DFT results

Compound  System  Theory  Remark  W contribution to the conduction band minimum [%]  CBM spin splitting (minority − majority) [eV]
Zn₂SnO₄ (P₄₁₂₂), with 6.25% of Zn replaced by W (1.5 × 10^21 cm^-3)  charge-neutral periodic doping, site bonded to 6 oxygen atoms, cell fixed to the undoped r2SCAN lattice, dopant site symmetry 2, no spin-orbit interaction  r²SCAN  not checked against measurements  3.9  0.078